Computed values

gamma-MoC, neutral nitrogen in an interstitial position (N_i), 36-atom host supercell by DFT (PBE) => N(E) within ~0.4 eV of E_F 0.228 states/eV per atom
C in R-3m, atomically thin sheet, layer count 4 by rVV10 => average nearest-neighbor distance 1.426 angstrom, vertical distance between the top and bottom atoms 10.56 angstrom, mean layer spacing 3.519 angstrom
Pb2 S2 Sn1 Te1 in P3m1, (11-20) face, 8.7 Å thick film by HSE03 => valence band maximum below the vacuum level 4.70 eV
ordered Hf0.5Zr0.5O2 in P-421m, neutral hafnium-on-zirconium antisite (Hf_Zr), 24 atoms per supercell, pure elements as reference by PET-OMat-S (machine-learned potential) => ΔE_f -0.39 eV